DFT results

When an MFM capacitor at 0 V (ferroelectric: Pca21 Hf0.5Zr0.5O2 (001), both electrodes: Si-terminated CoSi2 (001)) (8 cation planes thick, ordered alloy, fluorite-type CoSi2 strained to fit the film, abrupt single-domain model, polarization counted from cubic fluorite, with 1/2 O removed and 1/2 F added for each outermost cation at its top interface, polarized away from the top interface) is calculated with RPBE on r²SCAN+rVV10 geometries (remark: not checked against measurements; the electrode is strained by up to 5.1%), the top-interface CBO shift from the stoichiometric-interface value is -0.34 eV.

We ran PBEsol on r²SCAN+rVV10 geometries on an MFM capacitor at V = 0 (film: Pca21 HfO2 (001), both electrodes: Mo (110)) (8 cation planes thick, bcc Mo strained to fit the film, abrupt single-domain model, polarization counted from cubic fluorite, with 1/2 O removed for each outermost cation at its top interface, polarized toward the top interface) (remark: not checked against measurements) and found that its top-interface CBO shift from the stoichiometric-interface value is -1.25 eV.